formula	theory	remark	point-defect segregation energy from bulk WSi2 (negative if exothermic) [eV]
diffusion of the interstitial B along the (211) twin boundary in C11b WSi2	RPBE	not checked against measurements; some host atoms leave their sites in the lowest form	-1.64